First-principles data

Within PBEsol, LiLuTe2 [P-3m1, trigonal] is found to have a formation energy per atom of -1.25 eV atom⁻¹. Within TM, YRhAu2 [I-4m2, tetragonal] (remark: doubtful: it includes the strain energy of another functional's geometry) is found to have a formation energy per atom of -0.57 eV atom⁻¹. Sc6HfZr [Pmm2] was studied in HSE06, where its formation energy per atom equals 0.00 eV atom⁻¹. Bi5SbS2Te7 [Cm, monoclinic] was studied in r²SCAN+D3(BJ), where its formation energy per atom equals -0.26 eV atom⁻¹. Ga3SiCP3 [Pm, monoclinic] was studied in r2SCAN, where its formation energy per atom equals -0.20 eV atom⁻¹. HgZn2S2Te [P3m1, trigonal] was studied in PET-OMAD-S (machine-learned potential), where its formation energy per atom equals -0.44 eV atom⁻¹. Within mBEEF, Pt4In [I4/m, tetragonal] (remark: doubtful: it includes the strain energy of another functional's geometry) is found to have a formation energy per atom of -0.22 eV atom⁻¹. monoclinic ruthenium tetraphosphide was studied in r2SCAN, where its formation energy per atom equals -0.51 eV atom⁻¹. Within PET-MAD-S 1.6 (machine-learned potential), CsRbBr2F12 [R-3m, rhombohedral] is found to have a formation energy per atom of -1.63 eV atom⁻¹. Within PBEsol, Pd2InSb [P2_1/c, monoclinic] is found to have a formation energy per atom of -0.50 eV atom⁻¹. Sr3Au2Al7 [R-3m, rhombohedral] was studied in PET-OMat-S (machine-learned potential), where its formation energy per atom equals -0.41 eV atom⁻¹. InRhBr6 [C2, monoclinic] was studied in MACE-MPA-0+D3(BJ) (machine-learned potential), where its formation energy per atom equals -0.94 eV atom⁻¹. Within TM, Y3MnAl3Ge2 [P-62m] (remark: doubtful: it includes the strain energy of another functional's geometry) is found to have a formation energy per atom of -0.70 eV atom⁻¹. MgHgZn2S4 [Cm, monoclinic] was studied in OFR2, where its formation energy per atom equals -0.86 eV atom⁻¹. Within MACE-MPA-0 (machine-learned potential), RbNa2SbO4 [I-42m, tetragonal] is found to have a formation energy per atom of -1.73 eV atom⁻¹. Cs2PtF4BrCl [I4mm, tetragonal] was studied in r2SCAN, where its formation energy per atom equals -2.05 eV atom⁻¹. A sheet of Sn5Ge3O8 [Pmm2] (1 layer) was studied in TM (remark: doubtful: it includes the strain energy of another functional's geometry), where its formation energy per atom equals -1.26 eV atom⁻¹. A 2D form of In6TeS2Se3 [Cm, monoclinic] (layer number N = 1) was studied in PET-OMAD-S+D3(BJ) (machine-learned potential), where its formation energy per atom equals -0.33 eV atom⁻¹. Within r²SCAN+D3(BJ), La4CSe3 [P2/c] (remark: doubtful: it includes the strain energy of another functional's geometry) is found to have a formation energy per atom of -1.80 eV atom⁻¹. Ca2N2S [C2/c, monoclinic] was studied in PBEsol, where its formation energy per atom equals -1.22 eV atom⁻¹. Within PET-OMat-S (machine-learned potential), V4Co4Ni [I4/mmm] is found to have a formation energy per atom of -0.14 eV atom⁻¹. Ti2AsPSe8 [C2/m] was studied in SevenNet-0 (machine-learned potential) (remark: doubtful: it includes the strain energy of another functional's geometry), where its formation energy per atom equals -0.57 eV atom⁻¹. A 2D form of ZrSnSe4 [Cmc2_1, orthorhombic] (layer number N = 1) was studied in PET-MAD-S 1.6+D3(BJ) (machine-learned potential), where its formation energy per atom equals -0.89 eV atom⁻¹. Within r²SCAN+rVV10, IrNiCu4Ag [Cm, monoclinic] (remark: doubtful: it includes the strain energy of another functional's geometry) is found to have a formation energy per atom of 0.18 eV atom⁻¹. Within HSE06, PdNi2P [Cmcm, orthorhombic] (remark: doubtful: it includes the strain energy of another functional's geometry) is found to have a formation energy per atom of -0.57 eV atom⁻¹. Within MACE-MPA-0 (machine-learned potential), Co4Ni5 [I4/mmm] is found to have a formation energy per atom of 0.00 eV atom⁻¹. Within r²SCAN+SOC, MgScRhPt [F-43m] (remark: doubtful: it includes the strain energy of another functional's geometry) is found to have a formation energy per atom of -1.00 eV atom⁻¹. Ti8Al2C3NO2 [Cm, monoclinic] was studied in r²SCAN+rVV10 (remark: doubtful: it includes the strain energy of another functional's geometry), where its formation energy per atom equals -1.56 eV atom⁻¹. Within PBEsol, Ba2SrPbO5 [P-42m, tetragonal] is found to have a formation energy per atom of -2.07 eV atom⁻¹. Within BEEF-vdW, Ni2ZrGe2 [I4/mmm, tetragonal] (remark: doubtful: it includes the strain energy of another functional's geometry) is found to have a formation energy per atom of -0.51 eV atom⁻¹. MgZn2Se2Te [Imm2] was studied in LDA (remark: doubtful: it includes the strain energy of another functional's geometry), where its formation energy per atom equals -0.64 eV atom⁻¹. Within PET-MAD-S 1.6 (machine-learned potential), Be2SnSiSb4 [I-4, tetragonal] is found to have a formation energy per atom of 0.01 eV atom⁻¹.